First-principles data

Td-WTe<sub>2</sub>/ML WSSe (Se side down) by r²SCAN+rVV10 → rigid work of separation 0.272 J/m², monolayer–substrate separation 3.54 Å, contact work function 4.49 eV, change in vacuum level upon adsorption of the 2D material 0.749 eV
titanium (0001)/ML molybdenum diselenide by r²SCAN+rVV10 → rigid work of separation 1.86 J/m², monolayer–substrate separation 2.30 Å, contact work function 4.65 eV, change in vacuum level upon adsorption of the 2D material -0.151 eV